Simulation summary

When the neutral V_Cu defect (site 2 of 2) in monoclinic Cu₂In₂SiS₆ (#9) (44-atom supercell, referenced to the pure elements) is calculated with PBEsol (remark: doubtful), the formation energy E_f is 0.9 eV.

We ran r²SCAN on the neutral V_H defect in orthorhombic Ca₅Sn₃H (calcium tin hydride) (#69) (36-atom supercell, referenced to the pure elements) and found that its formation energy E_f is 0.9 eV.

We ran MACE-MPA-0 (machine-learned potential) on the neutral Oᵢ defect in tetragonal Cd₃Se₂Te (#119) (30-atom supercell, referenced to the pure elements) and found that its formation energy E_f is -0.1 eV.

We ran PBEsol on the neutral Fᵢ defect in orthorhombic SrCaGa₄O₈ (strontium calcium gallium oxide) (#44) (28-atom supercell, referenced to the pure elements) and found that its formation energy E_f is -0.9 eV.

When the neutral V_Na defect in tetragonal NaCd₂GaO₄ (sodium cadmium gallium oxide) (#121) (40-atom supercell, referenced to the pure elements) is calculated with r2SCAN+D3(BJ), the formation energy E_f is 4.6 eV.

We ran SevenNet-l3i5 (machine-learned potential) on the neutral Al_B defect in monoclinic GaAlBN₃ (#9) (36-atom supercell, referenced to the pure elements) and found that its formation energy E_f is -0.8 eV.

When the neutral V_Se defect (site 4 of 4) in pseudo-hollandite TlCr₅Se₈ (28-atom supercell, referenced to the pure elements) is calculated with HSE06 (remark: doubtful: it includes the strain energy of another functional's geometry), the formation energy E_f is 1.9 eV.

We ran SevenNet-l3i5 (machine-learned potential) on the neutral Ir_Ga defect (site 1 of 2) in tetragonal Fe-Ir-Zn-Ga compound FeIr₄ZnGa₂ (#123) (32-atom supercell, referenced to the pure elements) (remark: doubtful: it relaxed to a cell whose proportions differ from the given one's by over 8%) and found that its formation energy E_f is 0.4 eV.

When the neutral Bᵢ defect in tetragonal Ta-Nb-W-Mo compound TaNbW₄Mo₂ (#115) (32-atom supercell, referenced to the pure elements) is calculated with PBEsol, the formation energy E_f is 1.9 eV.

We ran TM on the neutral Ta_V defect (site 2 of 2) in trigonal VHfTaC₃ (vanadium hafnium tantalum carbide) (#156) (48-atom supercell, referenced to the pure elements) (remark: doubtful: it includes the strain energy of another functional's geometry) and found that its formation energy E_f is -0.6 eV.

We ran r2SCAN+SOC on the neutral V_Ir defect in tetragonal LaIr₄B₄ (lanthanum iridium boride) (#86) (36-atom supercell, referenced to the pure elements) (remark: doubtful: it includes the strain energy of another functional's geometry) and found that its formation energy E_f is 2.4 eV.

We ran LDA on the neutral V_S defect (site 2 of 2) in rhombohedral Zn₇S₄Se₃ (#146) (28-atom supercell, referenced to the pure elements) (remark: doubtful: it includes the strain energy of another functional's geometry) and found that its formation energy E_f is 4.4 eV.

We ran HSE06 on a neutral Si vacancy (site 2 of 7) in TiSi7C8 (Cm) (32-atom cell, from the pure elements) (remark: doubtful: it includes the strain energy of another functional's geometry) and found that its formation energy E_f is 6.0 eV.

We ran BEEF-vdW on the neutral V_N defect (next to 6 Nb) in orthorhombic Nb₅WC₂N₄ (#44) (24-atom supercell, referenced to the pure elements) (remark: doubtful: it includes the strain energy of another functional's geometry) and found that its formation energy E_f is 3.6 eV.

We ran rVV10 on the neutral Nb_As defect in triclinic AsNbO₄ (#2) (36-atom supercell, referenced to the pure elements) and found that its formation energy E_f is -1.3 eV.

We ran optB88-vdW on a neutral Ir-on-Hf antisite (next to 8 Zn) in Hf4IrZn3 (Pmmm) (32-atom cell, from the pure elements) (remark: doubtful: it includes the strain energy of another functional's geometry) and found that its formation energy E_f is 0.7 eV.

We ran r2SCAN+D3(BJ) on the neutral P_In defect (next to 4 As) in monoclinic In₂Al₅P₂As₅ (#8) (42-atom supercell, referenced to the pure elements) (remark: doubtful: it includes the strain energy of another functional's geometry) and found that its formation energy E_f is 2.4 eV.

We ran r2SCAN+rVV10 on the neutral Cuᵢ defect in monoclinic chromium pentafluoride (#15) (36-atom simulation cell, Cr-rich chemical potentials) (remark: doubtful) and found that its formation energy E_f is -4.2 eV.

When a neutral N interstitial in V2CrMn (Fm-3m) (32-atom cell, from the pure elements) is calculated with MS-PBEl (remark: doubtful: it includes the strain energy of another functional's geometry), the formation energy E_f is -0.4 eV.

We ran r²SCAN on the neutral V_As defect (site 3 of 3) in tetragonal La₂Pd₃AuAs₄ (lanthanum palladium gold arsenide) (#115) (30-atom supercell, referenced to the pure elements) and found that its formation energy E_f is 1.8 eV.

We ran r²SCAN on the neutral V_S defect (site 5 of 5) in monoclinic Mg₃Cd₃S₅Te (#8) (36-atom supercell, referenced to the pure elements) and found that its formation energy E_f is 3.8 eV.

We ran BEEF-vdW on the neutral V_As defect (4-fold site) in tetragonal Sr₂Pd₄GeAs₃ (#115) (30-atom supercell, referenced to the pure elements) (remark: doubtful: it includes the strain energy of another functional's geometry) and found that its formation energy E_f is 0.9 eV.

We ran MACE-MPA-0 (machine-learned potential) on the neutral V_Zn defect in tetragonal Ca-La-Zn compound CaLa₂Zn (#123) (32-atom supercell, referenced to the pure elements) and found that its formation energy E_f is 1.4 eV.

We ran r²SCAN on the neutral Oᵢ defect in tetragonal Ta-Mo compound Ta₅Mo (#123) (24-atom simulation cell, Mo-rich chemical potentials) and found that its formation energy E_f is -3.3 eV.